Calculated properties

HSE06 on r²SCAN geometries run on amorphous InGaZnO4 cooled from the melt at 3 K/ps, O atom (of a hydroxyl; neighbours In at 2.19 Å (which has 6 O), In at 2.20 Å (5 O), In at 2.29 Å (5 O); H at 0.997 Å; 1.0 Å from the defect) at interstitial H (charge +1; as a hydroxyl; nearest metals In at 2.5 Å, In at 2.7 Å, In at 2.7 Å, Zn at 2.7 Å and Ga at 2.7 Å) (remark: such values missed their lab check; a learned potential made the glass) finished: ¹⁷O quadrupole coupling C_Q (eQV_zz/h) = -4.47 MHz, EFG tensor asymmetry = 0.21